First-principles data

orthorhombic CoC₄N₂H₄Cl₂ (space group No. 65); r²SCAN+rVV10; average electron effective mass 1.90 m0
rhombohedral Rb₂HoGaI₆ (space group No. 148); r²SCAN+rVV10; average electron effective mass 0.61 m0